Computed values

[r2SCAN+rVV10] Sc/V-codoped Hf₀.₅Zr₀.₅O₂ in the antipolar Pbca phase, 9.38 cation% Sc and 9.38 cation% V, unstressed, disorder represented by a single Hf₁₃Zr₁₃Sc₃V₃O₆₄ quasirandom cell: Sc effective coordination number = 6.7, average first-shell bond length of Sc = 2.156 Å, Hf effective coordination number = 6.8, average first-shell bond length of Hf = 2.128 Å, Zr effective coordination number = 6.7, average first-shell bond length of Zr = 2.139 Å